Computed values

| formula | symmetry | theory | result |
|---|---|---|---|
| Fe2Pt3Ag | P4/mmm | DFT-r2SCAN | normalized volume derivative of the magnetic moment, (V/M)(dM/dV) 0.45; bulk modulus under hydrostatic loading 191 GPa |
| Fe2Zn3 | I4/mmm | DFT-r2SCAN | ε″ (interband, 3 eV) 13; ε″ (interband, 5 eV) 9.0 |
| C₂₆H₂₂CuN₄O₁₀ | P1̄ | r2SCAN+rVV10 | E_hull 327 meV/atom; cohesion energy 5.04 eV per atom; density 1.68 g/cm3 |
| Hf₄Ti₂In₃N₃ | C2/c | DFT-r2SCAN | shortest Ti–N distance 2.15 Å; shortest Hf–N distance 2.22 Å; shortest Hf–In distance 3.04 Å |